Formula	Space group	Method	Remark	E_f [eV atom⁻¹]
rhombohedral AlBAsSb	R3m, No. 160	DFT-LDA	doubtful: it includes the strain energy of another functional's geometry	0.4
monoclinic Hf3S4Se2	C2/m, No. 12	PET-OMAD-S+D3(BJ) (machine-learned potential)	-	-1.6